r²SCAN run on Mn₆In₂C₃ (space group P4₂/m, No. 84) finished: net magnetic moment μ = 1.4 μ_B/atom
r²SCAN run on Zr₃Ir₃SiB₂ (space group P6̄2m, No. 189) finished: net magnetic moment μ = 0.0 μ_B/atom
r2SCANh run on TlAg₂InS₄ (space group I4̄, No. 82) finished: net magnetic moment μ = 0.0 μ_B/atom
r2SCAN+rVV10 run on Sc13Hf15N29 (space group P1) finished: net magnetic moment μ = 0.0 μ_B/atom
r²SCAN run on SrTa26C27 (space group P-3m1) finished: net magnetic moment μ = 0.0 μ_B/atom
r²SCAN run on MnP-type RhAs finished: net magnetic moment μ = 0.0 μ_B/atom
HSE06 run on Ca₂Mg₂Ta₂O₉ (space group P3̄c1, No. 165) finished: net magnetic moment μ = 0.0 μ_B/atom
r²SCAN run on BaCuSb (space group P6₃/mmc, No. 194) finished: net magnetic moment μ = 0.0 μ_B/atom